First-principles data

compound  space group  system  functional  remark  anisotropic part (A∥ − A_iso)/2 of the ⁶³Cu hyperfine interaction [MHz]
antiferrodistortive strontium titanium oxide  -  Cu_Ti, charge -1, spin 1, about C1 symmetry, nucleus: Cu with 6 O at 1.97 to 2.00 Å, part of the defect and with the most spin  DD-PBE0 on HSE06 geometries  transition-metal guests' couplings missed their lab check; some of the distortion may be the host's own; the orbital term is left out, and may be large  -1.03
zinc(II) oxide (ZnO)  -  nearest-neighbor V_Zn–Cu_Zn pair, charge +1, spin 2, about C1 symmetry, nucleus: Cu with 4 O at 1.82 to 1.94 Å, part of the defect and with the most spin  PBEsol on HSE06 geometries  transition-metal guests' couplings missed their lab check; the ground state is unsure; sensitive to the k-mesh; the orbital term is left out, and may be large  21.6
bixbyite indium sesquioxide  -  Cu_In, charge 0, spin 1, on the In site with 6 O at a mean 2.18 Å, about S6 symmetry, nucleus: Cu with 6 O at 2.05 to 2.06 Å, part of the defect and with the most spin  DD-PBE0 on HSE06 geometries  transition-metal guests' couplings missed their lab check; the orbital term is left out, and may be large  -20.5
rutile (titania)  -  Cu_Ti, charge -2, spin 1/2, about C2h symmetry, nucleus: Cu with 6 O at 1.97 to 2.10 Å, part of the defect and with the most spin  r2SCAN on HSE06 geometries  transition-metal guests' couplings missed their lab check; the orbital term is left out, and may be large  247
α-quartz silicon dioxide  P3221  Cu_Si, charge -2, spin 1/2, about C2 symmetry, nucleus: Cu with 4 O at 1.87 to 1.93 Å, part of the defect and with the most spin  r2SCAN on HSE06 geometries  transition-metal guests' couplings missed their lab check; the orbital term is left out, and may be large  -257
carbon (C)  Fd-3m  Cu_C, charge -2, spin 1/2, about Cs symmetry, nucleus: Cu with 6 C at 1.78 to 2.49 Å, part of the defect and with the most spin  r2SCAN on HSE06 geometries  transition-metal guests' couplings missed their lab check; the orbital term is left out, and may be large  185
4H-carborundum  P63mc  Cu_Si, 4H polytype, charge +1, spin 1, on the hexagonal site of Si, about C1 symmetry, nucleus: Cu with 4 C at 2.00 to 2.02 Å, part of the defect, 2.01 Å from the atom with the most spin  DD-PBE0 on HSE06 geometries  transition-metal guests' couplings missed their lab check; the orbital term is left out, and may be large  -42.8
gallium(III) nitride (GaN)  -  Cu_Ga, charge +1, spin 3/2, about C3v symmetry, nucleus: Cu with 4 N at 1.96 Å, part of the defect and with the most spin  PBEsol on HSE06 geometries  transition-metal guests' couplings missed their lab check; the orbital term is left out, and may be large  0.94
rutile germanium oxide  P42/mnm  Cu_Ge, charge -1, spin 1, about D2h symmetry, nucleus: Cu with 6 O at 1.94 to 1.96 Å, part of the defect and with the most spin  PBEsol on HSE06 geometries  transition-metal guests' couplings missed their lab check; the orbital term is left out, and may be large  -11.6
baddeleyite (zirconium oxide)  -  Cu_Zr, charge -2, spin 1/2, about C1 symmetry, nucleus: Cu with 4 O at 1.91 to 2.10 Å, part of the defect and with the most spin  HSE06  transition-metal guests' couplings missed their lab check; the orbital term is left out, and may be large  -287
hafnium zirconate (HfZrO4)  Pc  Cu_Hf, polar orthorhombic phase, Hf and Zr in alternate (001) planes, charge -1, spin 1, about C1 symmetry, nucleus: Cu with 5 O at 1.93 to 2.09 Å, part of the defect and with the most spin  DD-PBE0 on HSE06 geometries  transition-metal guests' couplings missed their lab check; the orbital term is left out, and may be large  20.6
zinc-blende SiGe  -  Cu_Si, an ordered alloy, charge -2, spin 1/2, about Cs symmetry, nucleus: Cu with 4 Ge at 2.32 to 2.36 Å, part of the defect, 2.36 Å from the atom with the most spin  r2SCAN on HSE06 geometries  transition-metal guests' couplings missed their lab check; the orbital term is left out, and may be large  53.1